Ca2HoUO6 (R3) was studied in r2SCAN+U shifted to the HSE06 gap (remark: 4f levels left out), where its onset of direct absorption at 1 per μm equals 4.29 eV, its calculated onset above band gap equals 0.23 eV, its onset of direct absorption at 10 per μm equals 5.70 eV, its direct absorption at 589 nm equals 0.00 per μm and its efficiency of an ideal solar cell 0.5 μm thick by direct absorption equals 0.0 %.
Within r2SCAN+rVV10 shifted to the HSE06 gap, CH₂ClF (P2₁) is found to have an onset of direct absorption at 1 per μm of 7.88 eV, a calculated onset above band gap of 0.12 eV, an onset of direct absorption at 10 per μm of 7.99 eV, a direct absorption at 589 nm of 0.00 per μm and an efficiency of an ideal solar cell 0.5 μm thick by direct absorption of 0.0 %.
Within r2SCAN+rVV10 shifted to the HSE06 gap, NH4BeF3 (P21/c) is found to have an onset of direct absorption at 1 per μm of 9.40 eV, a calculated onset above band gap of 0.22 eV, an onset of direct absorption at 10 per μm of 10.15 eV, a direct absorption at 589 nm of 0.00 per μm and an efficiency of an ideal solar cell 0.5 μm thick by direct absorption of 0.0 %.
Within r2SCAN shifted to the HSE06 gap, K2NiF4-type Sr₂ZrO₄ is found to have an onset of direct absorption at 1 per μm of 5.68 eV, a calculated onset above band gap of 0.95 eV, an onset of direct absorption at 10 per μm of 5.93 eV, a direct absorption at 589 nm of 0.00 per μm and an efficiency of an ideal solar cell 0.5 μm thick by direct absorption of 0.0 %.
La₂MgS₄ (I4̄2d) was studied in r2SCAN shifted to the HSE06 gap, where its onset of direct absorption at 1 per μm equals 3.19 eV, its calculated onset above band gap equals 0.21 eV, its onset of direct absorption at 10 per μm equals 3.63 eV, its direct absorption at 589 nm equals 0.00 per μm and its efficiency of an ideal solar cell 0.5 μm thick by direct absorption equals 2.9 %.
KMg6(P3O10)(P2O7)2 (P21/m) was studied in r2SCAN shifted to the HSE06 gap, where its onset of direct absorption at 1 per μm equals 7.95 eV, its calculated onset above band gap equals 0.62 eV, its onset of direct absorption at 10 per μm equals 9.28 eV, its direct absorption at 589 nm equals 0.00 per μm and its efficiency of an ideal solar cell 0.5 μm thick by direct absorption equals 0.0 %.
Within r2SCAN+rVV10 shifted to the HSE06 gap, Sr₄CaS₅ (I4/mmm) is found to have an onset of direct absorption at 1 per μm of 3.92 eV, a calculated onset above band gap of 0.51 eV, an onset of direct absorption at 10 per μm of 4.10 eV, a direct absorption at 589 nm of 0.00 per μm and an efficiency of an ideal solar cell 0.5 μm thick by direct absorption of 0.1 %.
Within r2SCAN shifted to the HSE06 gap, tetragonal SrSnO₃ (I4/mcm) is found to have an onset of direct absorption at 1 per μm of 4.02 eV, a calculated onset above band gap of 0.54 eV, an onset of direct absorption at 10 per μm of 4.66 eV, a direct absorption at 589 nm of 0.00 per μm and an efficiency of an ideal solar cell 0.5 μm thick by direct absorption of 0.0 %.
Al(SO₄)F (C2/c) was studied in r2SCAN shifted to the HSE06 gap, where its onset of direct absorption at 1 per μm equals 9.66 eV, its calculated onset above band gap equals 1.24 eV, its onset of direct absorption at 10 per μm equals 10.28 eV, its direct absorption at 589 nm equals 0.00 per μm and its efficiency of an ideal solar cell 0.5 μm thick by direct absorption equals 0.0 %.
Within r2SCAN shifted to the HSE06 gap, CaBi₃O(PO₄)₃ (P2₁/m) is found to have an onset of direct absorption at 1 per μm of 4.03 eV, a calculated onset above band gap of 0.80 eV, an onset of direct absorption at 10 per μm of 4.94 eV, a direct absorption at 589 nm of 0.00 per μm and an efficiency of an ideal solar cell 0.5 μm thick by direct absorption of 0.5 %.
Within r2SCAN shifted to the HSE06 gap, La₂SnO₅ (Pnma) is found to have an onset of direct absorption at 1 per μm of 4.89 eV, a calculated onset above band gap of 0.45 eV, an onset of direct absorption at 10 per μm of 5.35 eV, a direct absorption at 589 nm of 0.00 per μm and an efficiency of an ideal solar cell 0.5 μm thick by direct absorption of 0.0 %.
KPbMnCl5 (C2/c) was studied in r2SCAN+U+rVV10 shifted to the HSE06 gap, where its onset of direct absorption at 1 per μm equals 4.85 eV, its calculated onset above band gap equals 0.09 eV, its onset of direct absorption at 10 per μm equals 5.08 eV, its direct absorption at 589 nm equals 0.00 per μm and its efficiency of an ideal solar cell 0.5 μm thick by direct absorption equals 0.0 %.
NaLuP2S6 (P-1) was studied in r2SCAN shifted to the HSE06 gap, where its onset of direct absorption at 1 per μm equals 3.80 eV, its calculated onset above band gap equals 0.23 eV, its onset of direct absorption at 10 per μm equals 4.23 eV, its direct absorption at 589 nm equals 0.00 per μm and its efficiency of an ideal solar cell 0.5 μm thick by direct absorption equals 0.4 %.
La₄SiO₈ (Pnma) was studied in r2SCAN shifted to the HSE06 gap, where its onset of direct absorption at 1 per μm equals 5.99 eV, its calculated onset above band gap equals 0.29 eV, its onset of direct absorption at 10 per μm equals 6.38 eV, its direct absorption at 589 nm equals 0.00 per μm and its efficiency of an ideal solar cell 0.5 μm thick by direct absorption equals 0.0 %.
Within r2SCAN shifted to the HSE06 gap, TlV₂O₄(IO₃)₃ (Ima2) is found to have an onset of direct absorption at 1 per μm of 2.81 eV, a calculated onset above band gap of 0.06 eV, an onset of direct absorption at 10 per μm of 3.12 eV, a direct absorption at 589 nm of 0.00 per μm and an efficiency of an ideal solar cell 0.5 μm thick by direct absorption of 6.8 %.
K2HBr (Pnma) was studied in r2SCAN+rVV10 shifted to the HSE06 gap, where its onset of direct absorption at 1 per μm equals 4.94 eV, its calculated onset above band gap equals 0.26 eV, its onset of direct absorption at 10 per μm equals 5.36 eV, its direct absorption at 589 nm equals 0.00 per μm and its efficiency of an ideal solar cell 0.5 μm thick by direct absorption equals 0.0 %.